Crystal	System	Method	Remark	Result
amorphous HfO₂ surface bearing 6.7 OH groups per nm²	reaction Hf(NMe2)4 → HfC8H24N4(H)* (in which the surface's O-H bond parts, with what it took from the surface in brackets; Hf(NMe2)4 = tetrakis(dimethylamido)hafnium) at a full inhibitor layer of butanoic acid (bound by nPrCOOH + OH* → C4H7O2* + H2O; 5.0 per nm²), 1.19 nm² cell, gas at 10 Pa	transition-state theory on rev-vdW-DF2//r2SCAN+rVV10	not checked against measurements; a higher saddle may lie on the way; a surface atom is drawn up, over an unknown barrier; an unconfirmed saddle; one patch of a glass that a learned potential made; with estimated vibrations	log10[k(250 °C)/s⁻¹] for the adsorbed precursor state reacting -21.4
methylated amorphous SiO2 (a model of SiOCH), with 2.8 Si-CH3 and 1.4 OH per nm², carrying the product of O-H* + Mo(PhEt)2 → O-Mo(PhEt)(PhEt·H)*	reaction Mo(PhEt)(PhEt·H)* + H2 → MoH(PhEt)(PhEt·H)* + H* (with that H on an atom that held the fragment), 1.45 nm² cell, gas at 10 Pa	transition-state theory on rev-vdW-DF2//r2SCAN+rVV10	not checked against measurements; a lower path may exist; one patch of a glass that a learned potential made; the precursor's own reaction is doubtful; the slab may have a lower form; with estimated vibrations	log10[k(250 °C)/s⁻¹] for the adsorbed precursor state reacting -0.2
bare W(110) surface	reaction Zr(NMe2)4 → Zr(NMe2)3* + NMe2* (Zr(NMe2)4 = tetrakis(dimethylamido)zirconium) at a full inhibitor layer of aniline (bound by aniline → C6H6N* + ½ H2; 2.7 per nm²), 1.48 nm² cell, gas at 10 Pa	transition-state theory on rev-vdW-DF2//r2SCAN+rVV10	not checked against measurements; an unconfirmed saddle; with estimated vibrations	log10[k(250 °C)/s⁻¹] for the adsorbed precursor state reacting -11.7
(0001)-oriented wurtzite ZnO with a hydroxyl-terminated surface carrying 5.6 bridged OH groups/nm²	reaction Ru(EtCp)2 → Ru(EtCp)* + EtCp* (Ru(EtCp)2 = bis(ethylcyclopentadienyl)ruthenium) at a full inhibitor layer of butanethiol (bound by BuSH + OH* → C4H9S* + H2O; 5.5 per nm²), 1.44 nm² cell, gas at 10 Pa	transition-state theory on HSE06-D3(BJ)//r2SCAN+rVV10	not checked against measurements; from a constrained structure, not a true saddle; the polar slab has an unscreened field; with estimated vibrations	log10[k(250 °C)/s⁻¹] for the adsorbed precursor state reacting -84.3
bare Co(0001) surface	reaction Co(CO)3(NO) → Co(CO)3* + NO*, 0.84 nm² cell, gas at 10 Pa	transition-state theory on rev-vdW-DF2//r2SCAN+rVV10	this method missed its lab check on sticking probabilities; with estimated vibrations	log10[k(250 °C)/s⁻¹] for the adsorbed precursor state reacting 9.4
bare Ru(0001)	reaction Ru(tmm)(CO)3 → Ru(tmm)(CO)2* + CO* (Ru(tmm)(CO)3 = tricarbonyl(trimethylenemethane)ruthenium) at a full inhibitor layer of 1,3-diisopropylimidazol-2-ylidene (bound by IiPr → C9H15N2* + ½ H2; 1.9 per nm²), less one molecule per cell,, 1.57 nm² cell, gas at 10 Pa	transition-state theory on optB88-vdW//r2SCAN+rVV10	not checked against measurements; a higher saddle may lie on the way; with estimated vibrations	log10[k(250 °C)/s⁻¹] for the adsorbed precursor state reacting 12.5
amorphous Si₃N₄ with surface densities of 4.3 NH₂ and 4.3 NH per nm²	reaction Mo(CO)6 → Mo(CO)5* + CO at a full inhibitor layer of octylphosphonic acid (bound by OctPO3H2 + NH2* → PC8H18O3* + NH3; 4.3 per nm²), less one molecule per cell,, 1.16 nm² cell, gas at 10 Pa	transition-state theory on ωB97M-V//r2SCAN+rVV10	not checked against measurements; a structure isn't fully relaxed; from a constrained structure, not a true saddle; its edge-sharing tetrahedra may be unusually reactive; one patch of a glass that a learned potential made; the reference layer relaxed to a lower form; the slab has a lower form; with estimated vibrations	log10[k(250 °C)/s⁻¹] for the adsorbed precursor state reacting -45.4
amorphous Al₂O₃ surface bearing 7.2 OH groups per nm²	reaction Ru(acac)2(CO)2 → Ru(acac)2(CO)* + CO (Ru(acac)2(CO)2 = bis(acetylacetonato)dicarbonylruthenium), 2.22 nm² cell, gas at 10 Pa	transition-state theory on HSE06-D3(BJ)//r2SCAN+rVV10	r2SCAN+rVV10 missed its lab check on sticking probabilities; a higher saddle may lie on the way; an unconfirmed saddle; an upper limit; one patch of a glass that a learned potential made; the slab has a lower form; with estimated vibrations	log10[k(250 °C)/s⁻¹] for the adsorbed precursor state reacting -4.5
bare Cu(111)	reaction [C5HF6O2]* + Ru(tmm)(CO)3 → [C5HF6O2]Ru(tmm)(CO)2* + CO (Ru(tmm)(CO)3 = tricarbonyl(trimethylenemethane)ruthenium) at a full inhibitor layer of hexafluoroacetylacetone (enol) (bound by Hhfac → C5HO2F6* + ½ H2; 2.7 per nm²), 1.48 nm² cell, gas at 10 Pa	transition-state theory on optB88-vdW//r2SCAN+rVV10	not checked against measurements; an unconfirmed saddle; with estimated vibrations	log10[k(250 °C)/s⁻¹] for the adsorbed precursor state reacting -8.9; log10 of the reaction probability at 250 °C -22.5
wurtzite CoO(0001) with 5.7 bridging OH per nm² (a model of native cobalt oxide)	reaction O-H* + Ru(EtCp)2 → O-Ru(EtCp)* + EtCpH (Ru(EtCp)2 = bis(ethylcyclopentadienyl)ruthenium) at a full inhibitor layer of 3-hexyne (bound by hexyne + H* → C6H11*; 2.8 per nm²), less one molecule per cell,, 1.40 nm² cell, gas at 10 Pa	transition-state theory on optB88-vdW//r2SCAN+rVV10	not checked against measurements; this method nearly closes the oxide's gap; with estimated vibrations	log10[k(250 °C)/s⁻¹] for the adsorbed precursor state reacting -10.7
OH-terminated a-MoO₃ (4.1 OH/nm²) as a model for molybdenum native oxide	reaction Ru(tmm)(CO)3 → Ru(tmm)(CO)2* + CO (Ru(tmm)(CO)3 = tricarbonyl(trimethylenemethane)ruthenium) at a full inhibitor layer of butylphosphonic acid (bound by BuPO3H2 + OH* → PC4H10O3* + H2O; 3.4 per nm²), 1.46 nm² cell, gas at 10 Pa	transition-state theory on rev-vdW-DF2//r2SCAN+rVV10	not checked against measurements; from a constrained structure, not a true saddle; one patch of a glass that a learned potential made; with estimated vibrations	log10[k(250 °C)/s⁻¹] for the adsorbed precursor state reacting -8.8
bare TiN(100)	reaction [C6H5O]* + Ru(tmm)(CO)3 → [C6H5O]Ru(tmm)(CO)2* + CO (Ru(tmm)(CO)3 = tricarbonyl(trimethylenemethane)ruthenium) at a full inhibitor layer of phenol (bound by phenol → C6H5O* + ½ H2; 5.6 per nm²), 1.78 nm² cell, gas at 10 Pa	transition-state theory on rev-vdW-DF2//r2SCAN+rVV10	not checked against measurements; from a constrained structure, not a true saddle; other bonds change too; with estimated vibrations	log10[k(250 °C)/s⁻¹] for the adsorbed precursor state reacting -101.5
Si(110) covered by a monolayer of hydrogen (one atom bound to each uppermost Si)	reaction MoCl5 → MoCl5* (in which the surface's Si-Si bond parts), 1.25 nm² cell, gas at 10 Pa	transition-state theory on HSE06-D3(BJ)//r2SCAN+rVV10	r2SCAN+rVV10 missed its lab check on sticking probabilities; its electronic state is in doubt; with estimated vibrations	log10[k(250 °C)/s⁻¹] for the adsorbed precursor state reacting 7.9
disordered RuO₂ layer on Ru(0001), with 3.8 OH per nm² (a model of ruthenium's native oxide)	reaction Mo(NMe2)4 → C8H23MoN4* + H* (by C-H scission; Mo(NMe2)4 = tetrakis(dimethylamido)molybdenum), 1.57 nm² cell, gas at 10 Pa	transition-state theory on rev-vdW-DF2//r2SCAN+rVV10	this method missed its lab check on sticking probabilities; includes a change of the surface's moments; includes a rearrangement of the surface; its electronic state is in doubt; one patch of a glass that a learned potential made; with estimated vibrations	log10[k(250 °C)/s⁻¹] for the adsorbed precursor state reacting 4.8
hydroxylated monoclinic ZrO2(-111), with 4.5 bridging OH per nm², carrying the product of O-H* + MoOF4 → O-MoOF3* + HF	reaction MoOF3* + H2 → MoHF3(OH)*, 1.33 nm² cell, gas at 10 Pa	transition-state theory on HSE06-D3(BJ)//r2SCAN+rVV10	not checked against measurements; includes a rearrangement of the surface; with estimated vibrations	log10[k(250 °C)/s⁻¹] for the adsorbed precursor state reacting -1.9